Simulation summary

Calculations on Sn (Pm-3m) with PBE+D3(BJ) yield a mean magnitude of the group velocity on the Fermi surface of 13.45 10⁵ m/s.